Calculated properties

In substituting for Cu at the (112)[1-10] symmetric tilt grain boundary in θ-CuAl2 (substituting on the most compressed Cu site, one solute atom per 0.83 nm²) was studied in r2SCAN meta-GGA (remark: not checked against measurements), where its bulk-to-segregation-site energy difference for the solute, substitutional in bulk CuAl$_2$ as reference (negative = exothermic segregation) equals 0.04 eV.